First-principles data

Task: estimate the r²SCAN+rVV10 result for Sn_4 cluster on TiN(111) with NH at 100% of the next-layer N sites (lowest-energy structure found, unreacted with the surface) (remark: this method missed its lab check; a lower flat form between the capping groups may have been missed; includes a change of depth between the clusters; an idealized termination).
Answer: energy required to break up into separate 2- and 2-atom clusters on the surface 1.59 eV

Task: estimate the r²SCAN+rVV10 result for Mo_4 on single-layer MoTe2 (lowest-energy structure found, unreacted with the surface) (remark: this method missed its lab check; rests on an intact structure that is metastable against reacting with the surface).
Answer: energy required to break up into separate 2- and 2-atom clusters on the surface 2.39 eV